We ran r2SCAN on a Ga atom (bonded to 4 O; 3.72 Å from the defect) at an O vacancy (charge +2; the missing O was bonded to 1 Ga and 3 Zn; nearest metals Zn at 2.1 Å, Zn at 2.6 Å, Zn at 2.7 Å, Ga at 2.9 Å and In at 3.5 Å) in InGaZnO4 in the amorphous state (remark: such values missed their lab check; a learned potential made the glass) and found that its quadrupole coupling C_Q of ⁷¹Ga is 22.9 MHz and its field-gradient asymmetry η is 0.34.